{"compound": "GaBAl2N4", "space_group": "Pm, monoclinic", "method": "DFT-PBEsol", "remark": "doubtful: the cell and its end members may not have kept one structure", "mixing energy relative to GaAlN2 and BAlN2 in the Pmn21 structure [meV/atom]": 61.99}